DFT results

r2SCAN+rVV10 predicts that a free-standing (101) film of 6 cation layers cut from tetragonal (P42/nmc) Hf0.5Zr0.5O2 (indexed on a 3.6 × 3.6 × 5.2 Å cell, Hf and Zr in alternate planes, bare, doped with 2 Sm for Hf and 1 O vacancy per 45 Å² cell, dopants in the outermost cation layer) (remark: this method missed its lab check; the doped film is only metastable; the doped film is only metastable with the dopants in the middle; includes a rearrangement of a face with the dopants in the middle) has a segregation energy from the film's middle (negative if favorable) of -0.865 eV per Sm.